DFT results

| Formula | Space group | Theory | Remark | Result |
|---|---|---|---|---|
| Rb2SbBr6 | Fm-3m | r2SCAN+rVV10 | metallic, and in good metals electrons carry most of the heat | B/G ratio 2.08; longitudinal speed of sound 2.63 km/s; transverse sound velocity 1.43 km/s; mean sound speed 1.59 km/s; T_D 147 K; minimum lattice contribution to the thermal conductivity 0.30 W/m-K |
| BaSbO(BO3) | Pnma | r2SCAN meta-GGA | - | shear modulus G 26.2 GPa; elastic modulus (E) 67.5 GPa; Poisson ratio (ν) 0.29; mass density 5.13 g/cc; bulk modulus (K) 50.9 GPa; universal anisotropy index A^U 2.4 |
| La2NiGa2 | C2/m | r2SCAN meta-GGA | - | spectral reflectance R(λ) at 450 nm 52 %; spectral reflectance R(λ) at 550 nm 51 %; spectral reflectance R(λ) at 633 nm 53 %; spectral reflectance R(λ) at 650 nm 52 % |
| CaMg2Au3 | P4/mmm | r2SCAN meta-GGA | - | average volume per atom 19.4 Å3/atom |